reaction AlH(acac)* → AlH* + acac* on Al/Cu-terminated θ-CuAl2(101), acac: acetylacetonate by rev-vdW-DF2 -> breaking Al-O bond distance at the TS 2.75 Å, transition-state imaginary-mode wavenumber with immobile slab atoms, sign dropped 46 cm-1, q$_{ads}$(TS), net Bader charge -0.61 e, ZPE correction to E$_a$,fwd -0.05 eV